Computed values

## trigonal AsCuMg in P3m1
HSE12s results
remark: doubtful: the average over energy may be far from the value at the Fermi level itself, and can even change the other way
DOS near E_F (about ±0.4 eV): 0.089 states/eV per atom

## hexagonal Al2Mg3Pt3 in P63/mcm
DFT-PBEsol results
DOS near E_F (about ±0.4 eV): 0.371 states/eV per atom

## tetragonal Al4BaGa3 in P4/mmm, point defect Ca_{Ba}, substitution level 1/4
r²SCAN+SOC results
DOS near E_F (about ±0.4 eV): 0.239 states/eV per atom

## trigonal Co2P2Y in P-3m1, point defect V_{Co} (q = 0), 30-atom simulation cell
rMS-RPBEl results
DOS near E_F (about ±0.4 eV): 0.658 states/eV per atom

## orthorhombic BCCr4 in Fdd2
DFT-PBEsol results
DOS near E_F (about ±0.4 eV): 0.780 states/eV per atom
energy relative to the composition-weighted average of Cr2B and Cr2C in their Fddd forms: -17.87 meV per atom

## orthorhombic ordered Ta5Ge2.5Si0.5 in F222, point defect V_{Ge} (q = 0) (10-fold site), 32-atom simulation cell
r²SCAN+SOC results
DOS near E_F (about ±0.4 eV): 0.295 states/eV per atom

## hexagonal Sn3ZnZr5 in P63/mcm
DFT-r2SCAN results
DOS near E_F (about ±0.4 eV): 0.684 states/eV per atom

## hexagonal Pt3Ti5 in P63/mcm
rVV10 results
DOS near E_F (about ±0.4 eV): 1.228 states/eV per atom

## orthorhombic MoNb4TaW10 in Amm2
DFT-PBEsol results
DOS near E_F (about ±0.4 eV): 0.459 states/eV per atom
energy relative to the composition-weighted average of TaNb2W5 and MoNb2W5 in their Cmcm forms: -0.313 meV per atom

## monoclinic Ge4HfMo11 in C2, middle impurity pair
DFT-PBEsol results
DOS near E_F (about ±0.4 eV): 0.480 states/eV per atom

## Pt3Ge2 in Cmcm, Sc substituting for Ge (7-fold site), 1 in 12
r²SCAN+SOC results
DOS near E_F (about ±0.4 eV): 0.377 states/eV per atom

## Pd3NiSn6 in P21/c
optB88-vdW results
DOS near E_F (about ±0.4 eV): 0.431 states/eV per atom

## hexagonal AuGaHf4N2 in P-6m2, point defect Al_{Ga}, substitution level 1/4
DFT-HSE06 results
DOS near E_F (about ±0.4 eV): 0.264 states/eV per atom

## hexagonal SrZn2 in P63/mmc
DFT-PBEsol results
DOS near E_F (about ±0.4 eV): 0.525 states/eV per atom

## Y6AlTe2 in P-62m, neutral Y interstitial, 27-atom cell
DFT-HSE06 results
DOS near E_F (about ±0.4 eV): 0.743 states/eV per atom

## hexagonal In3Rh2Sc3 in P-62m, point defect Ru_{Rh}, substitution level 1/6
HISS results
DOS near E_F (about ±0.4 eV): 0.459 states/eV per atom